Simulation summary

We ran r²SCAN+rVV10 on a surface Ir atom (bonded to 9 Ir, and to O of the adsorbate; level with the adsorbate-free surface's top heavy atom; one of 2 alike) beside intact adsorbed acetylacetone (enol) on bare Ir(111) surface (surface coverage 0.98 nm⁻²) and found that its shortest bond length Ir-Ir is 2.66 Å, its longest bond length Ir-Ir is 2.77 Å and its bond length Ir-O (to the adsorbate) is 2.36 Å.